Simulation summary

amorphous Ga2O3, Ga atom (bonded to 5 O; 3.87 Å from the defect) at interstitial H (charge -1; as a hydroxyl; nearest metals Ga at 2.6 Å, Ga at 2.6 Å, Ga at 2.8 Å, Ga at 2.9 Å and Ga at 3.1 Å); LAK on r²SCAN geometries (remark: such values missed their lab check; a learned potential made the glass; metals trap two of the electrons, and in HSE06 such forms are almost never as stable as charge +1; includes a lasting rearrangement of the glass); gallium-71 quadrupolar coupling C_Q 8.5 MHz
atomic hydrogen incorporated interstitially just below the Si-terminated (111) facet of C54 TiSi2, axes a < b < c, the most weakly bound atom of an adsorbed layer of 10.3 H atoms/nm² (7 per cell), with the others left on the surface, most stable site 2.15 to 4.3 Å deep; RPBE on rescaled rev-vdW-DF2 geometries (remark: the same calculation in rev-vdW-DF2 missed its lab check on pure metals; the clean surface is partly reconstructed; the layer reconstructs the surface, and other reconstructions may be lower); E − E(H on surface) 0.59 eV
adsorbed CH2CH(CH2)O on Ir(111); r²SCAN+rVV10//rev-vdW-DF2 (remark: the same calculation in rev-vdW-DF2 missed its lab check); ΔE_form with CH4, H2O and H2 gases as the energy reference 2.57 eV
gaseous V(O)Me3⁻, doublet, anion of: trimethyloxovanadium; ωB97X-D3(BJ); charge on the V atom from Hirshfeld population analysis (HPA) 0.35 e; charge on the O atom from Hirshfeld population analysis (HPA) -0.45 e; lowest Hirshfeld charge on a single methyl ligand -0.30 e; highest Hirshfeld charge on any one methyl ligand -0.29 e; V Hirshfeld spin population 0.99; O Hirshfeld spin population -0.05
amorphous In-Ga-Zn oxide (In:Ga:Zn = 1:3:2), Zn atom (bonded to 4 O; 3.84 Å from the defect) at interstitial H (charge -1; as a hydroxyl; nearest metals Ga at 2.4 Å, Zn at 2.6 Å, In at 3.0 Å, Ga at 3.1 Å and Zn at 3.3 Å); HSE06 on r²SCAN geometries (remark: such values missed their lab check; a learned potential made the glass; metals trap two of the electrons, and in HSE06 such forms are almost never as stable as charge +1; includes a lasting rearrangement of the glass); ⁶⁷Zn quadrupole coupling constant (C_Q) 21.5 MHz
amorphous multicomponent oxide with In, Ga and Zn cations in a mole ratio of 1:1:2, Zn atom (bonded to 4 O; 2.59 Å from the defect) at interstitial H (charge -1; as H on metal; nearest metals Zn at 1.6 Å, Zn at 1.9 Å, Zn at 2.6 Å, Ga at 2.8 Å and Zn at 3.2 Å); HSE06 on r²SCAN geometries (remark: such values missed their lab check; a learned potential made the glass; usually not the lowest form at this charge); ⁶⁷Zn quadrupole coupling constant (C_Q) -15.2 MHz
GaN, substitutional B on the Ga site adjacent to substitutional B on the Ga site, in its lowest form at each charge; DD-r²SCAN (remark: the pair may not be bound; not checked against measurements); relaxation volume ΔV_rel of the 0 charge state -25.4 Å3; slope of the defect formation energy versus biaxial strain in the (001) plane (tensile positive) for charge state 0 511 meV/%; dE_f/dε for uniaxial stress ∥ [100] (ε > 0 in tension, q = 0, min. over orientations) 171 meV/%; strain derivative of the defect formation energy for uniaxial stress along [100] (tensile strain positive), charge state 0, maximum over defect orientations 173 meV/%
the reaction CH3C(CH2)CH2* + O* → tmm* + OH* on Mo(111), tmm: trimethylenemethane; RPBE//rev-vdW-DF2; activation energy relative to the separately adsorbed reactants 0.69 eV
reactant complex (RC) for ScCl3 + CH3CH(CH3)OH → Sc(CH3CH(CH3)O)Cl2 + HCl (protolysis, gas phase), singlet; ωB97X-D3(BJ); S − ΣS(free reactants) at 298 K, 1 bar -163.4 J/(mol K); sum of Hirshfeld atomic charges Σq over the fragment from reactant 1 -0.34 e
TiCl4 on pristine cubic (bixbyite) In2O3(111), coverage 0.56 per nm², intact; r²SCAN+rVV10 (remark: partly dissociated, with a bond stretched by over 18%; at best metastable, as a reacted form is lower in r2SCAN+rVV10; a bond of the surface opens); substrate deformation energy E_def,sub 2.24 eV; adsorbate preparation energy 3.35 eV; E_int between the deformed adsorbate and surface -8.09 eV; E_ads,nl (nonlocal dispersion part of the adsorption energy) -0.50 eV; ΔZPVE upon adsorption 0.03 eV; highest normal-mode wavenumber of the adsorbate in the harmonic approximation 753 cm-1
rutile-phase TiO2, (100) film strained 50% of the way to the lattice of WO2, space group Pnnm, the ideal rutile cell's axes, single domain at 0 K and fixed strain; r²SCAN+rVV10 with PBEsol's Born charges and ε∞ (remark: this method missed its lab check; its symmetry isn't settled; undoped rutile TiO2 comes out much too soft); mean static dielectric constant ε_0 228; static dielectric constant perpendicular to the film 164; static dielectric tensor component ε_aa 164; static permittivity in the b direction 287; static permittivity ε_c 233
gas-phase reaction SiCl2(OH)2 → SiCl(OH)2 + Cl; ωB97M(2)//PBE0-D3(BJ); bond dissociation enthalpy, ΔH_298 481.4 kJ mol⁻¹
F on O's site in amorphous In-Ga-Zn oxide (In:Ga:Zn = 2:3:1), at an O site originally bonded to In at 2.05 Å, In at 2.08 Å, In at 2.11 Å, Fermi level at the conduction band minimum, against ½F2 and ½O2; hybrid DFT (HSE06) (remark: a learned potential made the glass; not checked against measurements; one site in one model); E^f (q = +1) -1.33 eV
Si, N in an interstitial position adjacent to O in an interstitial position, in its lowest form at each charge; DFT (r2SCAN); relaxation volume (charge state -1, electron reservoir at the VBM) 11.6 Å3; ΔV_rel (q = -1, E_F = E_C) 14.5 Å3; biaxial strain coefficient of the defect formation energy ((001) plane, tensile positive), lowest value over all orientations, charge state -1, Fermi energy at the valence-band edge -180 meV/%; maximum dE_f/dε over defect orientations for biaxial tensile strain in the (001) plane, q = -1, E_F at the VBM 93 meV/%; rate of change of the formation energy with uniaxial-stress tensile strain along [110], q = -1, Fermi energy at the valence band edge, lowest value over orientations -142 meV/%; max. dE_f/dε over orientations (uniaxial stress ∥ [110], tensile ε > 0, q = -1, E_F = E_VBM) 65 meV/%
4H-CSi, substitutional Be on the C site, on the quasi-cubic site of C, net spin 0 μB at charge +4 and 1 μB at charge +3; HISS (remark: it has rearranged away from the named sites; an unsure charge correction; this method missed its lab check); charge-state transition level (4+/3+) referenced to the VBM 1.07 eV; charge-state transition level (4+/3+) under the CBM 2.61 eV
a-Si3N4 slab terminated by NH2 (4.3 nm⁻²) and NH (4.3 nm⁻²), reaction [C4H7O2]* + HfCl4 → Cl* + [C4H7O2]HfCl3 at a full inhibitor layer of butanoic acid (bound by nPrCOOH + NH2* → C4H7O2* + NH3; 4.3 per nm²), 1.16 nm² cell; optB88-vdW//r²SCAN+rVV10 (remark: not checked against measurements; its edge-sharing tetrahedra may be unusually reactive; one patch of a glass that a learned potential made; the separated products may be too high; the slab has a lower form); overall energy change of reaction from isolated reactants to isolated products 0.40 eV
amorphous multicomponent oxide with In, Ga and Zn cations in a mole ratio of 5:1:6, O atom (of a hydroxyl; neighbours In at 2.14 Å (which has 5 O), In at 2.20 Å (6 O), Zn at 2.47 Å (5 O); H at 0.994 Å; 0.99 Å from the defect) at interstitial H (charge +1; as a hydroxyl; nearest metals In at 2.5 Å, In at 2.7 Å, In at 2.7 Å, Zn at 2.8 Å and Zn at 3.0 Å); HSE06 ΔSCF on r²SCAN geometries (remark: a learned potential made the glass; without the cell's charged background, about 0.2 eV higher per unit of positive charge); O 1s core-level shift (CLS) from the mean O binding energy in the pristine film 1.20 eV
the aqueous conversion of [Hf(HO2)2(OH)2(H2O)2] (distorted pentagonal bipyramidal, singlet, ligand bound by 2 O and 1 OH, protonated at O and coordinated O) to [Hf(HO2)(O2)(OH)(H2O)2] (pentagonal bipyramidal, singlet, ligand bound by 3 O and 1 OH, protonated at coordinated O), balanced by liquid water; ligand, in any protonation state: peroxide; ωB97M-V/SMD//B3LYP-D4 with no outer waters (remark: not checked against measurements); change in standard Gibbs free energy at 25 °C -9.8 kJ mol⁻¹
amorphous indium gallium oxide with an atomic In:Ga ratio of 3:1, metal with a share of the trapped electrons at an O vacancy holding one H (charge -1; with two electrons trapped on metals); DFT (r2SCAN) (remark: such values missed their lab check, which had only other elements; a learned potential made the glass; most sites may ionize in a larger cell; some sites include a lasting rearrangement of the glass; most sites are probably less stable than at charge +1); 11-site mean of the magnitude of C_Q = eQV_zz/h for In-115 where the atom in question is In 299 MHz; smallest absolute ¹¹⁵In quadrupole coupling constant C_Q among 11 sites where the atom is In 154 MHz; unsigned quadrupolar coupling C_Q of the ¹¹⁵In nucleus, greatest value among 11 sites where the species is In 502 MHz; standard deviation (1σ) of the magnitude of the ¹¹⁵In quadrupolar coupling constant C_Q over 11 In sites 108 MHz
the gas-phase ion-pair formation e⁻ + Ta(O)Me2 → TaMe2⁺ + O⁻ + e⁻; r²SCAN-D4//ωB97X-D3(BJ) (remark: not checked against measurements); 0 K thermochemical threshold energy 13.43 eV
wurtzite AlN alloyed with B at 8.33% of the cation sites, stress-free, one quasi-random Al44B4N48 cell, single domain; DFT (r2SCAN) (remark: the same calculation in r2SCAN+rVV10 missed its lab check); 33 component of the piezoelectric strain tensor d 4.4 pm/V; 31 component of the piezoelectric strain tensor d -1.8 pm/V; 15 component of the piezoelectric strain tensor d -1.7 pm/V; d33,f of a substrate-clamped film along the c axis 3.38 pm/V
bromine atom replacing sulfur in a free-standing 2H-MoS2 monolayer; r²SCAN+rVV10 (remark: a lower bound, as the guest's own compounds aren't counted; not checked against measurements); ΔH_f(q = 0), Mo-rich, Br referenced to its elemental solid 0.33 eV; ΔH_f(q = 0), S-rich, Br referenced to its elemental solid 1.72 eV
gaseous TaOF2⁻, singlet, anion of: difluorooxotantalum; ωB97X-D3(BJ); harmonic frequency ω_1 (of 6 modes, lowest first) 113 cm-1; harmonic frequency ω_2 (of 6 modes, lowest first) 143 cm-1; harmonic frequency ω_3 (of 6 modes, lowest first) 241 cm-1; harmonic frequency ω_4 (of 6 modes, lowest first) 595 cm-1; harmonic frequency ω_5 (of 6 modes, lowest first) 603 cm-1; harmonic frequency ω_6 (of 6 modes, lowest first) 971 cm-1
gas-phase electron-impact dissociative ionization Ir(NH2)3 + e⁻ → NH2⁺ + Ir(NH2)2 + 2e⁻; r²SCAN-D4//ωB97X-D3(BJ) (remark: not checked against measurements; includes a large, rough spin-orbit shift); 0 K thermochemical threshold energy 14.49 eV
O–P pair (neutral atoms, isolated), lowest electronic state found, relative to the separate atoms; scalar-relativistic LDA (remark: not checked against measurements); interaction potential at an internuclear distance of 0.35 Å 820.9 eV; interaction potential at an internuclear distance of 0.4 Å 579.8 eV; interaction potential at an internuclear distance of 0.45 Å 422.5 eV; interaction potential at an internuclear distance of 0.5 Å 317.1 eV; interaction potential at an internuclear distance of 0.6 Å 192.9 eV; interaction potential at an internuclear distance of 0.7 Å 119.7 eV
gas-phase dissociative ionization e⁻ + InCl2(OEt) → InCl(OEt)⁺ + Cl + 2 e⁻; ωB97M-V//ωB97X-D3(BJ) (remark: not checked against measurements); 0 K thermochemical threshold energy 11.28 eV
the aqueous oxidation of the Ge-Si bond of GeH2(SiH3)-SiH3 (a cluster model of SiGe) by HO2⁻, 1 further explicit water, etchant at 1 mol/L, multistep oxidation; ωB97M-V/C-PCM//B3LYP-D4 (remark: this method missed its lab check; with so few waters the separated reactants lie too high, so the etchant seems too reactive); ΔG of the reactant complex vs. separated reactants (25 °C) 33.8 kJ mol⁻¹; ΔG_TS1 relative to the sum of the isolated reactants (Si–O bond making, T = 25 °C) 31.0 kJ mol⁻¹; Gibbs free energy of the intermediate (bond intact) relative to the separated reactants at 25 °C -21.2 kJ mol⁻¹; Gibbs energy of the second transition state relative to the separated reactants (Ge-O forms, Ge-Si breaks and O-O breaks, 25 °C) 14.3 kJ/mol; Gibbs free energy of the product complex relative to the separated reactants at 25 °C -427.0 kJ mol⁻¹
H_i in a-In-Ga-Zn-O (In:Ga:Zn = 1:4:1), 174-atom sample no. 1, Fermi level at the conduction band minimum, against ½H2; HISS (remark: a learned potential made the glass; the activation energy is too high, to judge by measurements); formation energy of the most stable site plus percolation barrier for migration, charge +1 1.15 eV
excess Ru atom dissolved in fluorosilicate glass (SiOF) at 7% F, charge +1, mean over cells; DFT (r2SCAN) (remark: not checked against measurements; the glass is a bond-switching model); E_m (10 Å, from lowest-energy site) 0.51 eV
F⁻ formation from gaseous CH2FCH2 by electron-induced ion-pair dissociation, leaving C2H4⁺, parent molecule: 2-fluoroethyl radical; CCSD(T)//ωB97X-D3(BJ) (remark: not checked against measurements); 0 K thermochemical threshold energy 9.05 eV
aqueous etching reaction in which HF acts with HCl to split the Si–N bond of Si(NHSiH3)2(OH)-NHSiH3 (a model cluster for Si3N4), 3 further explicit waters, etchant at 1 mol/L, its parts already together, associative path; LC-ωPBE-D3(BJ)/SMD//B3LYP-D4 (remark: this method missed its lab check; the change with temperature is unreliable; ωB97M-V's Si-N barriers are far below those from measured etch rates); log10 of the per-bond transition state theory rate in s⁻¹ at 80 °C with 1 M preformed etchant complex 6.6
cleavage of the Si–N bond of the silicon nitride cluster model Si(OH)3-NHSiF3 by H3PO4 in aqueous solution, 3 further explicit waters, etchant at 1 mol/L, an alternative to the lowest path found, associative path; PBE0-D3(BJ)/SMD//B3LYP-D4 (remark: this method missed its lab check; ωB97M-V's Si-N barriers are far below those from measured etch rates); maximum Gibbs energy rise from the reactants or any minimum to a later transition state at 25 °C 59.3 kJ mol⁻¹